DFT results

Crystal, Space group, System, Method, Remark, Result
monoclinic hafnium oxide, P2₁/c, "Tiᵢ center, total magnetic moment 0 μB for q = +2 and 1 μB for q = +1", HSE, the spin is unsure; a lower electronic state was found; the host also self-traps holes; such values missed their lab check, PL band width W(0 K) for hole capture by the +1 state 0.50 eV
β-silicon nitride, -, "Siᵢ center, spin magnetic moments of 1 and 0 μB in charge states -3 and -4, respectively, metastable in charge state -4", DD-r2SCAN, an unsure charge correction; such values missed their lab check, PL band width W(0 K) for hole capture by the -4 state 0.56 eV
HfZrO4, Pc, "Pt on Hf's site, net spin 1 μB at charge -3 and 0 μB at charge -4", HISS, it has rearranged away from the named sites; one charge is never the lowest (negative U); one vibration describes it poorly; the host also self-traps holes; such values missed their lab check, PL band width W(0 K) for hole capture by the -4 state 0.42 eV
alpha-gallium nitride, -, "V_N-V_Ga pair, total magnetic moment 1 μB for q = -1 and 0 μB for q = -2", r²SCAN, such values missed their lab check, full width at half maximum of the emission band at 0 K for electron capture at charge -1 0.40 eV; PL band width W(0 K) for hole capture by the -2 state 0.30 eV
diamond cubic Si, Fd-3m, "interstitial vanadium (V, which isn't a vacancy), net spin 3 μB at charge +2 and 4 μB at charge +1", r²SCAN, this level is far from its measurements; such values missed their lab check, full width at half maximum of the emission band at 0 K for electron capture at charge +2 0.06 eV; PL band width W(0 K) for hole capture by the +1 state 0.06 eV
4H-silicon carbide, -, "S_Si center, at the k site of Si, total magnetic moment 1 μ_B for q = -1 and 0 μ_B for q = -2", HISS, such values missed their lab check, PL band width W(0 K) for hole capture by the -2 state 0.44 eV
α-quartz SiO2, P3221, "Hg on Si's site, net spin 1 μB at charge -1 and 0 μB at charge -2, in a metastable form at charge -2", r²SCAN, such values missed their lab check, full width at half maximum of the emission band at 0 K for electron capture at charge -1 0.56 eV; PL band width W(0 K) for hole capture by the -2 state 0.55 eV
beta-gallium oxide, C2/m, "Ag_Ga center, Ga sublattice position coordinated by 6 O atoms, mean separation 2.00 Å, total spin magnetization 1 μB (charge state -1), 0 μB (charge state -2)", HSE, the host also self-traps holes; such values missed their lab check, PL band width W(0 K) for hole capture by the -2 state 0.49 eV
monoclinic ZrO2, P21/c, "Ru on Zr's site, net spin 2 μB at charge 0 and 1 μB at charge -1", HISS, such values missed their lab check, full width at half maximum of the emission band at 0 K for electron capture at charge 0 0.58 eV